Calculated properties

ferroelectric lithium niobate (R3c), Pd_i defect | r2SCAN with HSE06 band edges (remark: a lower state may be missing; less sure for a partly filled d or f shell; a charge may not be stable; the host's gap is unsure; the guest may have taken a host atom's site) | (+3/+2) triple donor level above the valence band: 2.57 eV | (+3/+2) triple donor level below the conduction band: 2.46 eV
ordered In0.25Al0.75P (P-43m), Si_i defect, chemically ordered alloy | G₀W₀@r2SCAN + r2SCAN relaxation energies (remark: a lower state may be missing; the guest may have taken a host atom's site; the host's gap may be too narrow; not converged with the cell's size; not checked against measurements) | (+2/0) transition level above the valence band: 1.32 eV